* Cu2O(100) with 5.6 bridging OH/nm² (model of native copper oxide), reaction Ru(EtCp)2 → C14H17Ru* + H* (by C-H scission, and then H2O leaves to the gas; Ru(EtCp)2 = bis(ethylcyclopentadienyl)ruthenium) at a full inhibitor layer of bis(dimethylamino)dimethylsilane (bound by SiMe2(NMe2)2 + H* → SiC4H12N* + C2H7N; 1.4 per nm²), less one molecule per cell,, in-plane cell area 1.43 nm², pressure of the gas 10 Pa: transition-state theory on optB88-vdW//r²SCAN+rVV10 (remark: not checked against measurements; with estimated vibrations) log10 of net reaction events per site per second at 150 °C, disregarding competing reactions -5.3, log10 of net reaction events per site per second at 250 °C, disregarding competing reactions -3.0, log10 of net reaction events per site per second at 350 °C, disregarding competing reactions -2.6
* unpassivated, adsorbate-free p(2x2) Si0.5Ge0.5(100) with buckled surface dimers, reaction GeCl4 → GeCl3* + Cl*, 1.22 nm² supercell: HSE06-D3(BJ)//r²SCAN+rVV10 (remark: not checked against measurements; one random arrangement of the alloy) reaction energy to the adsorbed products relative to the separated reactants (annealed surface) -3.26 eV
* amorphous oxide with a metal composition of In:Ga:Zn = 10:1:1, O atom (bonded to 4 In; 3.00 Å from the defect) at an O vacancy holding one H (charge +1; as H on metal; the missing O was bonded to 3 In; nearest metals In at 2.1 Å, In at 2.2 Å, In at 2.3 Å, In at 3.5 Å and In at 3.8 Å): r2SCAN (remark: not checked against measurements; a learned potential made the glass; without the cell's charged background, about 0.2 eV higher per unit of positive charge; with the core hole its sign may differ) initial-state O 1s core-level binding energy shift relative to the O average in the defect-free film 0.06 eV, change in the atom's initial-state O 1s binding energy on introducing the defect 0.10 eV
* scandium-doped TiO2 anatase with interstitial lithium (1 Sc in place of Ti and 1 Li_int in 8 formula units), lowest arrangement found, stress-free, space group Cmm2, the ideal anatase cell's axes a ≤ b: LDA (remark: the same calculation in PBEsol on the r2SCAN+rVV10 structure missed its lab check; functionals give different space groups) aa component of the electronic dielectric tensor 6.50, ε∞ (E ∥ b) 6.38, c-axis electronic dielectric constant 5.83
* clean RuAl(110) surface, I atom (bonded to Hf, and to Al and 2 Ru of the surface; one of 2 alike) of intact adsorbed HfI4, surface coverage 1.00 nm⁻²: r²SCAN on r²SCAN+rVV10 geometries (remark: partly dissociated, with a bond stretched by over 18%) ground-state q_Bader(I) -0.50 e, atoms-in-molecules (AIM) charge on I with the core vacancy present and its charge counted -0.08 e, Bader electrons gained by the adsorbate upon core-hole creation (overestimates the charge transfer) 0.72
* cubic tantalum (Ta) (space group Im-3m, no. 229), under (110)[1-11] shear, all other stress components relaxed: r2SCAN elastic strain energy per atom at a shear strain of 1.4% 0.6 meV atom⁻¹, elastic strain energy per atom at a shear strain of 3.5% 3.9 meV atom⁻¹, elastic strain energy per atom at a shear strain of 7% 16.0 meV atom⁻¹, elastic strain energy per atom at a shear strain of 10.5% 34.3 meV atom⁻¹, elastic strain energy per atom at a shear strain of 11.4% 39.4 meV atom⁻¹
* O_i in low-density a-InGaZnO4 (ρ = 5.53 g/cm³), at a site where it rests at charge 0 as a peroxide ion, with O bonded to Zn at 1.98 Å, In at 2.17 Å, and O bonded to Ga at 1.99 Å, Zn at 2.05 Å, In at 2.57 Å: HSE06 (remark: a learned potential made the glass; not checked against measurements, and a related check on crystals missed; a single hole may be bound too weakly; one site in one model) effective electron–electron correlation energy U -1.04 eV
* a-HfO2 surface, no adsorbates, etch step CHF3(g) → CF2 (near the surface, with no covalent bond to it) + F (on 1 Hf) + H (on 1 O) (CHF3 breaking its C-F bond), 1.19 nm² surface cell: HSE06-D3(BJ)//r²SCAN+rVV10 (remark: not checked against measurements; one patch of a glass that a learned potential made) adsorption energy of the unreacted molecule (negative = exothermic) -0.76 eV, reaction energy referenced to the separated reactants -0.47 eV
* amorphous oxide with a metal composition of In:Ga:Zn = 1:3:6, O atom (bonded to 1 Ga and 2 Zn; 3.06 Å from the defect) at an O vacancy holding one H (charge +1; as H on metal; the missing O was bonded to 1 In, 2 Ga and 1 Zn; nearest metals Ga at 1.8 Å, Zn at 1.9 Å, In at 2.6 Å, Ga at 2.9 Å and Ga at 3.3 Å): HSE06 on r²SCAN geometries (remark: such values missed their lab check; a learned potential made the glass; includes a lasting rearrangement of the glass) ¹⁷O quadrupolar coupling constant C_Q 5.24 MHz
* Mo (110), bare, (diisopropylamino)silane adsorbed on a full inhibitor layer of butanethiol (bound by BuSH → C4H9S* + ½ H2; 5.9 per nm²), less one molecule per cell,, 1.54 nm² supercell: r²SCAN+rVV10 closest Si···H contact, Si of the molecule to H of an inhibitor 2.94 Å, h(Si) of the precursor above the uppermost heavy atom of the unperturbed layer 3.1 Å, adsorbate net charge from Bader analysis 0.01 e
* β-silicon nitride, C–P defect pair (C(Si)–P(Si)), charge +1, Cs symmetry, local vibrational mode: the 4th highest of 5, in a phonon gap: r2SCAN (remark: its lab check passed, but had no case like this) harmonic frequency 811 cm^-1
* the aqueous conversion of [ZnF(OH)(H2O)3] (trigonal bipyramidal, singlet) to [ZnF(OH)(H2O)2] (tetrahedral, singlet), balanced by liquid water: LC-ωPBE-D3(BJ)/SMD//B3LYP-D4 with no outer waters (remark: not checked against measurements) standard free energy change ΔG° at 25 °C -10.4 kJ mol⁻¹